Calculated properties

the gas-phase formation of MoO(CH3)2Cl2 and Al(CH3)2Cl from MoO(CH3)Cl3 and Al(CH3)3 via ligand exchange was studied in ωB97X-D3(BJ), where its Mo-C distance (new bond in the first product) equals 2.16 Å, its Mo-C Mayer bond order (new bond in the first product) equals 1.05, its Hirshfeld charge on the Mo in the first product equals 0.80 e, its Al-Cl distance (new bond in the second product) equals 2.11 Å, its Al-Cl Mayer bond order (new bond in the second product) equals 1.14 and its Hirshfeld charge on the Al in the second product equals 0.58 e.